[r2SCAN meta-GGA] amorphous InZnO_x (In/Zn = 1/3), O atom (bonded to 3 In and 2 Zn; 3.48 Å from the defect) at interstitial H (charge +1; as a hydroxyl; nearest metals Zn at 2.4 Å, Zn at 2.5 Å, Zn at 2.5 Å, Zn at 2.5 Å and In at 2.6 Å) (remark: not checked against measurements; a learned potential made the glass; without the cell's charged background, about 0.2 eV higher per unit of positive charge; with the core hole its sign may differ): initial-state chemical shift of the O 1s binding energy from its mean in the defect-free film = -0.08 eV, initial-state contribution to the O 1s binding energy shift, referenced to the same atom with no defect present = -0.03 eV
[transition-state theory on HSE06-D3(BJ)//r2SCAN+rVV10] Cu2O(100) with 5.6 bridging OH per nm² (a model of copper's native oxide), reaction [C5H7O2]* + Ru(EtCp)2 → EtCp* + [C5H7O2]Ru(EtCp)* (Ru(EtCp)2 = bis(ethylcyclopentadienyl)ruthenium) at a full inhibitor layer of acetylacetone (enol) (bound by Hacac + OH* → C5H7O2* + H2O; 2.8 per nm²), 1.43 nm² cell, gas at 10 Pa (remark: not checked against measurements; from a constrained structure, not a true saddle; the constraint may raise the top; the product can fall back, so it assumes a further step that takes 1 s; with estimated vibrations): log10(r_net / s⁻¹) per site at 150 °C, competing reactions neglected = -42.0, log10(r_net / s⁻¹) per site at 250 °C, competing reactions neglected = -36.6, log10(r_net / s⁻¹) per site at 350 °C, competing reactions neglected = -32.8
[DFT (PBEsol)] Sc-substituted wurtzite GaN (8.33% cation-site substitution), biaxially strained (+2%) (0001) film, single Ga44Sc4N48 SQS, coherent polarization reversal through the layered hexagonal phase (remark: the same calculation in r2SCAN+rVV10 missed its lab check; real films switch at far lower fields): forward-switching intrinsic Ec, from the steepest gradient of the energy–polarization path = 31.5 MV/cm, backward-switching intrinsic Ec, from the steepest gradient of the energy–polarization path = 31.5 MV/cm
[r2SCAN on HSE06 geometries] β-gallium(III) oxide, Co incorporated on the Ga sublattice, charge -1, spin 3/2, on the Ga site with 6 O at a mean 2.00 Å, about Cs symmetry, nucleus: Ga with 6 O at 1.89 to 2.12 Å, 3.02 Å from the atom with the most spin, mean of 2 alike (remark: the isotropic part lacks core polarization; in a test radical the isotropic part was over 25% off the all-electron value): gallium-69 contact hyperfine constant = -8.17 MHz, dipolar hyperfine coupling T(⁶⁹Ga) (A∥ = A_iso + 2T) = 0.56 MHz
[ωB97M-V/SMD//B3LYP-D4] reaction of the SiO2 model cluster SiF3-OSi(OH)3 with OH⁻ and N(CH3)4⁺ in water that breaks the Si–O bond, associative mechanism, 3 additional explicit waters, preformed etchant complex at 1 mol/L (remark: this method missed its lab check; the change with temperature is unreliable): Gibbs free energy of activation ΔG‡ at 80 °C for the greatest climb from the reactants or any previously reached minimum = 71.7 kJ mol⁻¹, log₁₀(k_TST/s⁻¹) per bond (80 °C, [preassociated etchant] = 1 M) = 2.3
[r2SCAN with semicore states] amorphous InGaZnO4 of low density (5.53 g/cm³), In atom (bonded to 5 O at 2.11 to 2.15 Å), defect-free, quenched sample 6 (remark: such values missed their lab check, which had only other elements; a learned potential made the glass): indium-115 quadrupolar coupling C_Q = 216 MHz
[ωB97X-D3(BJ)] reactant complex of the gas-phase abstraction Ru(chd)(CO)3 + NH2 → Ru(cyclo[CH2CHCHCHCHCH])(CO)3 + NH3, doublet; chd: 1,3-cyclohexadiene: ΔS with respect to the free reactants at 298 K and 1 bar = -90.2 J/(mol K), total Hirshfeld charge of the reactant 1 fragment = -0.01 e, fragment spin population of reactant 1 = 0.02
[ωB97M-V//ωB97X-D3(BJ)] gas-phase dissociative ionization e⁻ + Ru(cod)(CO) → Ru(cod)⁺ + CO + 2 e⁻, cod: 1,5-cyclooctadiene (remark: not checked against measurements; far from the other functionals): reaction threshold energy from thermochemistry at 0 K = 7.58 eV